Computed values

## pseudomorphically strained V thin film on an adsorbate-free Ti-terminated TiN(111) substrate, 3 ML film
r2SCAN+rVV10 results
remark: the slab's magnetism may be an artefact
surface work function: 3.69 eV
closest film–substrate contact to Ti, first film layer: 2.67 Å
Bader charge per atom in the first layer: -0.23 e
surface-layer spin moment per atom, magnitude, from Hirshfeld analysis: 2.39 μB
E_d − E_F of the surface layer: 0.79 eV

## CF on F-terminated monoclinic HfO2(-111), 18.3 F per nm², coverage 0.76 per nm², reacted: CF2 (with F from the surface, on Hf)
r2SCAN+rVV10 results
remark: not checked against measurements; the surface is metastable, as it has a lower form; other products may be lower
reactive adsorption energy relative to the gas-phase molecule (negative = exothermic): -1.27 eV

## the gas-phase reaction [La(OH)3]2 → 2 La(OH)3
a collision-limit estimate on ωB97M(2)//PBE0-D3(BJ) results
remark: not checked against measurements
common logarithm of an upper bound on the high-pressure-limit rate constant in s⁻¹ at 200 °C: -6.2
common logarithm of an upper bound on the high-pressure-limit rate constant in s⁻¹ at 300 °C: -1.8
common logarithm of an upper bound on the high-pressure-limit rate constant in s⁻¹ at 400 °C: 1.3

## freestanding (111)-oriented ZrO2 thin film 8 cation layers thick, cut from the ferroelectric orthorhombic Pca2_1 phase, polarized along c, with OH⁻ and H⁺ bound to the positive and negative surfaces respectively, each at a coverage of 1 per 46 Å²
r2SCAN+rVV10 results
remark: not checked against measurements
average bond length d_avg in cation layer 1 counted from the face on the positive side of the polarization: 2.149 Å
average bond length d_avg in cation layer 2 counted from the face on the positive side of the polarization: 2.148 Å
average bond length d_avg in cation layer 3 counted from the face on the positive side of the polarization: 2.149 Å
average bond length d_avg in cation layer 4 counted from the face on the positive side of the polarization: 2.148 Å
average bond length d_avg in cation layer 5 counted from the face on the positive side of the polarization: 2.148 Å
average bond length d_avg in cation layer 6 counted from the face on the positive side of the polarization: 2.148 Å

## Cu2MgLa2 (P4/mbm), geometry optimized at the r²SCAN level
LAK results
v_F (Fermi-surface average): 3.62 ×10⁵ m/s

## wurtzite GaN (P63mc), B on Ga's site next to P on N's site, charge 0, atom: B with 3 N at 1.64 to 1.65 Å and 1 P at 1.96 Å, part of the defect
r2SCAN ΔSCF results
remark: such values missed their lab check, which had only other elements
ΔE_B(B 1s) relative to B_Ga (q = 0): -0.73 eV
initial-state component of the B 1s XPS chemical shift, referenced to boron substituting for gallium in the 0 charge state: -0.51 eV
core-hole screening contribution to the B 1s binding-energy shift with respect to substitutional B_Ga with charge 0: -0.22 eV

## TaN(100) (cubic, clean, distorted), O atom (bonded to Ta of the surface) of reacted O3 (split into 3 × O (on Ta)), coverage = 0.65/nm2
r2SCAN ΔSCF on r2SCAN+rVV10 geometries results
remark: not checked against measurements; the thin slab distorts; the surface is metastable, as it has a lower form; the slab is probably too thin, so it may be 0.4 eV off; other products may be lower
O 1s core-level shift vs. O-bonded O in gaseous O3 (adsorbate-free surface work function added to the binding energy): -8.55 eV
O 1s XPS shift, initial-state part (ref. O bonded to O in O3 gas, Φ of adsorbate-free surface added): -4.42 eV
ΔBE_final-state(O 1s) relative to O bonded to O in O3(g) after adding Φ of the adsorbate-free surface: -4.13 eV

## HfZrO4 (Pc), Mg on Hf's site, net spin 0 μB at charge 0 and 1 μB at charge -1
DD-r2SCAN results
remark: the same atoms are lower as another defect; one charge is never the lowest (negative U); from an extrapolated curve; such values missed their lab check
E(q = 0, R_eq of q = -1) − E(q = 0, R_eq of q = 0): 2.99 eV
E(q = -1, R_eq of q = 0) − E(q = -1, R_eq of q = -1): 4.55 eV

## V_O + 1H defect complex in a-InGaZnO4 (3 K/ps quench), -1 charge state, H–Zn bond length 1.56 Å, shortest H···O distance 2.57 Å
r2SCAN results
remark: a learned potential made the glass; this method's wavenumbers just missed their lab check
maximum harmonic vibrational wavenumber of H: 1747 cm-1
Bader charge of H: -0.40 e

## boron-doped SiGe (F-43m) with a dopant concentration of 3.7×10²⁰ atoms/cm³ (1.56% of the silicon replaced), ordered alloy supercell, periodic charge-neutral doping, pristine r2SCAN lattice constants, SOC not included
TASK on r2SCAN geometries results
remark: not checked against measurements
L-valley energy relative to the conduction band minimum in the undoped host: 0.541 eV
doping shift ΔE_L − ΔE_c of the CB valley at L relative to the band edge: -0.020 eV

## In-Zn-O in the amorphous phase (In:Zn at. ratio 2:1), Zn atom (bonded to 4 O; 3.98 Å from the defect) at an O vacancy (charge +2; the missing O was bonded to 3 In and 1 Zn; nearest metals In at 2.1 Å, In at 2.2 Å, Zn at 2.3 Å, In at 2.7 Å and Zn at 3.2 Å)
HSE06 on r2SCAN geometries results
remark: such values missed their lab check; a learned potential made the glass; includes a lasting rearrangement of the glass
zinc-67 quadrupolar coupling C_Q: 32.4 MHz

## the reaction CH3I* → CH3* + I* on Si-terminated hexagonal MoSi2(10-11)
harmonic transition-state theory on rev-vdW-DF2 results
remark: this method missed its lab check on barriers
log10 k_fwd (s⁻¹) at 200 °C: 5.6
log10 k_fwd (s⁻¹) at 300 °C: 6.7
log10 k_fwd (s⁻¹) at 400 °C: 7.5
log10 of the probability of reaction per surface impingement from the gas at 300 °C: -4.1

## amorphous SiO2 surface with an OH density of 4.1 nm⁻², tricarbonyl(trimethylenemethane)ruthenium adsorbed on a full inhibitor layer of trimethoxy(propyl)silane (bound by Si(nPr)(OMe)3 + H* → SiC5H13O2* + CH4O; 2.8 per nm²), lateral cell area: 1.45 nm²
r2SCAN+rVV10 results
remark: not checked against measurements; one patch of a glass that a learned potential made; the slab has a lower form
molecular E_ads, negative for exothermic adsorption: -0.45 eV

## Ga-Zn-O in the amorphous phase (Ga:Zn at. ratio 1:5), Zn atom (neighbours O at 1.90, 1.93 and 2.00 Å; nearest metal Zn at 2.62 Å; 1.88 Å from the defect) at an O vacancy holding one H (charge 0; as H on metal; the missing O was bonded to 4 Zn; nearest metals Zn at 1.9 Å, Zn at 1.9 Å, Zn at 1.9 Å, Zn at 2.7 Å and Zn at 2.9 Å)
HSE06 on r2SCAN geometries results
remark: a learned potential made the glass; it may ionize in a larger cell; this form is never the stable one in HSE06
N_s↑ − N_s↓ in the atom's PAW sphere: 0.054 electrons
p-electron spin moment of the atom within its PAW sphere: 0.054 electrons
d spin density integrated over the atom's PAW sphere: 0.013 electrons

## nitrogen-on-oxygen substitutional defect in amorphous indium-gallium-zinc oxide (In:Ga:Zn molar ratio of 4:2:3), O site with Ga–O = 1.85 Å and In–O = 2.09, 2.14 Å before defect formation
DD-PBE0 results
remark: a learned potential made the glass; not checked against measurements, and a related check on crystals missed; one site in one model; includes a lasting rearrangement of the glass
(-1/+1) charge transition level below the CBM: 1.13 eV
(-1/+1) charge transition level above the VBM: 1.94 eV

## Ga-Zn-O in the amorphous phase (Ga:Zn at. ratio 1:2), O atom (neighbours Ga at 1.82 Å (which has 3 O), Zn at 1.95 Å (5 O), Zn at 1.96 Å (4 O); 3.78 Å from the defect) at interstitial H (charge 0; as a hydroxyl; nearest metals Ga at 2.4 Å, Zn at 2.5 Å, Ga at 2.6 Å, Zn at 2.7 Å and Zn at 2.8 Å)
HSE06 on r2SCAN geometries results
remark: not checked against measurements; a learned potential made the glass; this form is never the stable one in HSE06
¹⁷O isotropic hfcc: -73.0 MHz
principal value of A(¹⁷O) with the smallest magnitude: -59.0 MHz
intermediate-magnitude principal value of the ¹⁷O hyperfine tensor: -59.0 MHz
principal ¹⁷O hyperfine coupling constant of largest magnitude: -101 MHz

## reaction Ru(CH3NC(CH3)NCH2)(Me-amd)(CO)2* → Ru(Me-amd)(CO)2* + CH3NC(CH3)NCH2* on Al-terminated RuAl(100), Me-amd: N,N'-dimethylacetamidinate
harmonic transition-state theory on r2SCAN+rVV10//rev-vdW-DF2 results
remark: the same calculation in rev-vdW-DF2 missed its lab check on barriers
log10 k_fwd (s⁻¹) at 200 °C: 11.1
log10 k_fwd (s⁻¹) at 300 °C: 11.4
log10 k_fwd (s⁻¹) at 400 °C: 11.7
log10 of the reverse rate constant in s⁻¹ at 300 °C, per site at unit coverages: -0.7

## gaseous TaF5(NHMe2)⁺, doublet, in loosely held pieces, cation of: (dimethylamine)pentafluorotantalum
ωB97X-D3(BJ) results
ZPE: 2.799 eV

## bare W(110), reaction Mo(PhEt)2 → C16H19Mo* + H* (by C-H scission; Mo(PhEt)2 = bis(ethylbenzene)molybdenum) at a full inhibitor layer of aniline (bound by aniline → C6H6N* + ½ H2; 2.0 per nm²), 1.48 nm² cell, gas at 10 Pa
transition-state theory on rev-vdW-DF2//r2SCAN+rVV10 results
remark: not checked against measurements; a structure isn't fully relaxed; assumes that the H is carried off; with estimated vibrations
common logarithm of the net per-site reaction rate in s⁻¹ at 150 °C, competition from other reactions ignored: 4.2
common logarithm of the net per-site reaction rate in s⁻¹ at 250 °C, competition from other reactions ignored: 4.1
common logarithm of the net per-site reaction rate in s⁻¹ at 350 °C, competition from other reactions ignored: 3.9

## In-Ga-O in the amorphous phase (In:Ga at. ratio 1:2), O atom (bonded to 1 In and 2 Ga; 2.76 Å from the defect) at interstitial H (charge +1; as a hydroxyl; nearest metals Ga at 2.4 Å, In at 2.5 Å, Ga at 2.6 Å, In at 2.7 Å and Ga at 2.8 Å)
HSE06 on r2SCAN geometries results
remark: such values missed their lab check; a learned potential made the glass
¹⁷O QCC (C_Q): 4.24 MHz

## CrB-type YSi (Cmcm)
PBEsol results
remark: not checked against measurements
square of the intraband plasma energy along the a axis: 4.27 eV²
squared Drude plasma frequency (ħω_p)² along b: 7.88 eV²
cc component of the squared intraband plasma frequency, (ħω_p,cc)²: 29.4 eV²

## V lattice-matched in-plane to an Mo(110) substrate, 3 ML film
r2SCAN+rVV10 results
surface work function: 3.74 eV
closest film–substrate contact to Mo, first film layer: 2.60 Å
Bader charge per atom in the first layer: 0.29 e
surface-layer spin moment per atom, magnitude, from Hirshfeld analysis: 2.04 μB
E_d − E_F of the surface layer: 0.66 eV

## rupture of the Si–Si bond in Si(SiH3)(OH)2-SiH3 (a cluster representing silicon) by hydrolysis in aqueous medium with H3PO4 as promoter, extra explicit H2O: 3, etchant: 1 mol/L, pathway: direct, no adduct
ωB97M-V/SMD//B3LYP-D4 results
remark: this method missed its lab check
largest free energy barrier at 25 °C measured from the reactants or any preceding minimum: 93.5 kJ mol⁻¹
log10 of the per-bond transition state theory rate in s⁻¹ at 25 °C in 1 M etchant: -3.6
log_10 of the second-order transition-state theory rate constant per bond in M⁻¹ s⁻¹ (25 °C, dilute limit): -3.6

## SiO2 on Si(001) under 1.5% biaxial tension, O atom (bonded to 2 Si at 1.63 to 1.64 Å with an angle of 133°; 2.5 Å from the defect's centre; 2.8 Å into the amorphous SiO2 from the interface) at an O vacancy (charge 0; 2.6 Å into the amorphous SiO2 from the interface) in a stack
PBEsol ΔSCF on HSE06 geometries results
remark: atoms' shifts narrowly missed their lab check; one small model of the interface
O 1s CLS vs. mean BE inside defect-free a-SiO2: -0.51 eV
ΔE_init(O 1s) relative to the mean binding energy inside defect-free a-SiO2: -0.13 eV
O 1s CLS, screening part (ref. mean line inside defect-free a-SiO2): -0.38 eV

## the gas-phase dissociative ionization e⁻ + W(CO)5(CNMe) → W(CO)5 + CNMe⁺ + 2 e⁻, CNMe: methyl isocyanide
r2SCAN-D4//ωB97X-D3(BJ) results
remark: not checked against measurements
thermodynamic threshold energy at 0 K: 13.33 eV

## HF2⁻-induced Si–Si cleavage of Si(OH)3-SiH3 in water (cluster model for Si), microsolvated by 4 extra waters, 1 mol/L etchant, associative route
PBE0-D3(BJ)/SMD//B3LYP-D4 results
remark: this method missed its lab check
G_rel of the reactant complex (RC) at 25 °C, with the infinitely separated reactants set to zero: 1.7 kJ mol⁻¹
ΔG of TS1 for Si-F bond formation at 25 °C with respect to the separate reactants: 45.4 kJ mol⁻¹
Gibbs free energy change for forming the intermediate adduct from the separated reactants at 25 °C: 26.0 kJ mol⁻¹
TS2 free energy relative to the sum of the isolated reactants (Si-Si breaking, transfer of 3 H, T = 25 °C): 50.7 kJ mol⁻¹
ΔG_PC relative to isolated reactants (T = 25 °C): -95.8 kJ mol⁻¹

## p(2×2) asymmetric-dimer reconstruction of clean Si(100), Mo atom (bonded to 6 C) of intact adsorbed Mo(CO)6, coverage = 0.85/nm2
HSE06 ΔSCF on r2SCAN+rVV10 geometries results
remark: its lab check passed, but had no case like this; its calibration, in a metal, may not carry over; at best metastable, as a reacted form is lower; less sure for a transition metal in a compound
Mo 3d5/2 XPS peak position on a binding-energy scale zeroed at the adsorbate-free surface's vacuum level and calibrated with one measured line: 233.55 eV

## second transition state in the aqueous cleavage of the Si-O bond of SiF3-OGe(OH)3 (a cluster model of SiGe's oxide) by F⁻, 3 further explicit waters, etchant at 1 mol/L, associative path; at this point: Si-O forms
B3LYP-D4/C-PCM results
distance between the central Si and the leaving O: 1.695 Å
magnitude of the imaginary vibrational frequency: 68 cm-1
bond-forming Si–O distance: 2.748 Å
bond angle between the attacking and departing groups: 76 °

## step in which adsorbed CH2C(C)CH2 and adsorbed O react to give adsorbed CH2C(C)CH and adsorbed OH on Ru(10-11)
harmonic transition-state theory on optB88-vdW//rev-vdW-DF2 results
remark: the same calculation in rev-vdW-DF2 missed its lab check on barriers
log10 of the forward rate constant in s⁻¹ at 200 °C, per site at unit coverages: -3.1
log10 of the forward rate constant in s⁻¹ at 300 °C, per site at unit coverages: -0.2
log10 of the forward rate constant in s⁻¹ at 400 °C, per site at unit coverages: 1.8
log10 of the reverse rate constant in s⁻¹ at 300 °C, per site at unit coverages: 4.0

## PdBaGe3 (I4mm), geometry optimized at the r²SCAN level
PBEsol results
ρ₀λ product along a (constant mean free path approximation): 14.3 ×10⁻¹⁶ Ω m²
(ρ₀λ)_c, constant mean free path: 22.2 ×10⁻¹⁶ Ω m²
ρλ (constant λ, from direction-averaged σ): 16.2 ×10⁻¹⁶ Ω m²

## gas-phase DEA pathway of SiCl(NH2)3 with SiCl(NH2)2⁻ as the ionic fragment and NH2 as the neutral fragment
B2GP-PLYP-D3(BJ)//ωB97X-D3(BJ) results
remark: not checked against measurements
thermodynamic threshold energy at 0 K: 3.23 eV

## elementary step MoO(NH2)Cl4* → MoO(NH2)Cl3* + Cl* on β-Mo2N(001) (Mo/N termination)
harmonic transition-state theory on r2SCAN+rVV10//rev-vdW-DF2 results
remark: the same calculation in rev-vdW-DF2 missed its lab check on barriers
log10 of the reverse rate constant in s⁻¹ at 300 °C, per site at unit coverages: -11.1